Calculated properties

With rVV10, we obtain for a neutral vanadium-on-I antisite in NbVI6 (P-31m) (calculated in a cell of 24 atoms) (remark: doubtful: the moment doesn't fit the electron count, so bands are partly filled on this k-mesh) a density of electronic states g(E) within roughly 0.4 eV on either side of the Fermi level of 0.664 states/eV per atom, a spin polarisation near the Fermi level of 6.27 %, a total magnetic moment per cell of 3.554 μ_B and a highest spin magnetic moment among all atomic sites of 2.393 μ_B.

With OFR2, we obtain for the point defect Va(Ti) (q = 0) in Ti2NbCN2 (I4/mmm) (calculated in a cell of 30 atoms) a density of electronic states g(E) within roughly 0.4 eV on either side of the Fermi level of 0.322 states/eV per atom.

Calculations on the point defect Zn(Co) in VCo2Ga (Fm-3m) (on 1 of 16 sublattice sites) with DFT (PBEsol) yield a density of electronic states g(E) within roughly 0.4 eV on either side of the Fermi level of 0.736 states/eV per atom, a spin polarisation near the Fermi level of 34.12 %, a total magnetic moment per cell of 14.97 μ_B and a highest spin magnetic moment among all atomic sites of 1.006 μ_B.

Calculations on PtAgCu2 (P4/mmm) with DFT (PBEsol) yield a density of electronic states g(E) within roughly 0.4 eV on either side of the Fermi level of 0.428 states/eV per atom.

With hybrid DFT (HSE06), we obtain for the point defect Ni(Fe) (q = 0) in Fe2Ni7 (P-31m) (calculated in a cell of 27 atoms) a density of electronic states g(E) within roughly 0.4 eV on either side of the Fermi level of 0.315 states/eV per atom, a spin polarisation near the Fermi level of -51.63 %, a total magnetic moment per cell of 34.53 μ_B and a highest spin magnetic moment among all atomic sites of 3.362 μ_B.

Calculations on the point defect Eu(Sr) (next to 12 Rh and 6 Zn) in Sr2Rh5Zn5 (Pmmm) (on 1 of 4 sublattice sites) with DFT (r2SCAN) yield a density of electronic states g(E) within roughly 0.4 eV on either side of the Fermi level of 0.776 states/eV per atom, a spin polarisation near the Fermi level of 30.59 %, a total magnetic moment per cell of 6.732 μ_B and a highest spin magnetic moment among all atomic sites of 6.727 μ_B.

Calculations on the point defect Nb(Sc) (4-fold site) in Sc2CrC2 (C2/m) (on 1 of 12 sublattice sites) with OFR2 yield a density of electronic states g(E) within roughly 0.4 eV on either side of the Fermi level of 0.583 states/eV per atom.

Calculations on the point defect Ni(Co) in CoWP2 (P63/mmc) (on 1 of 8 sublattice sites) with DFT (PBEsol) yield a density of electronic states g(E) within roughly 0.4 eV on either side of the Fermi level of 0.385 states/eV per atom.

Calculations on the point defect Cu(Pt) (q = 0) in PtCu2Al (I-4m2) (calculated in a cell of 32 atoms) with DFT (PBEsol) yield a density of electronic states g(E) within roughly 0.4 eV on either side of the Fermi level of 0.350 states/eV per atom.

Calculations on Sb substituting for As in Y2ScAs2 (P4/mbm) (1 in 12) with DFT (LDA) yield a density of electronic states g(E) within roughly 0.4 eV on either side of the Fermi level of 0.779 states/eV per atom.

With r2SCAN+SOC, we obtain for the point defect Va(Ru) (q = 0) (next to 3 Ga and 5 Ti) in Ti2Ru3Ga (P-3m1) (calculated in a cell of 36 atoms) a density of electronic states g(E) within roughly 0.4 eV on either side of the Fermi level of 0.557 states/eV per atom.

With hybrid DFT (HSE06), we obtain for the point defect H(i) (q = 0) in ordered Ba0.5Sr0.5Mg2 (F-43m) (calculated in a cell of 24 atoms) a density of electronic states g(E) within roughly 0.4 eV on either side of the Fermi level of 0.654 states/eV per atom.

With hybrid DFT (HSE06), we obtain for the point defect Sn(Si) in WTi2C2Si (P63/mmc) (on 1 of 8 sublattice sites) a density of electronic states g(E) within roughly 0.4 eV on either side of the Fermi level of 0.359 states/eV per atom.

With DFT (r2SCAN), we obtain for the point defect Rh(Zn) (q = 0) in IrRh2Zn (I-4m2) (calculated in a cell of 32 atoms) a density of electronic states g(E) within roughly 0.4 eV on either side of the Fermi level of 0.801 states/eV per atom.

With DFT (PBEsol), we obtain for Hg4Pd5 (I4/mmm) a density of electronic states g(E) within roughly 0.4 eV on either side of the Fermi level of 0.463 states/eV per atom.

With HSE03, we obtain for LuRhSn (P31m) a density of electronic states g(E) within roughly 0.4 eV on either side of the Fermi level of 0.460 states/eV per atom.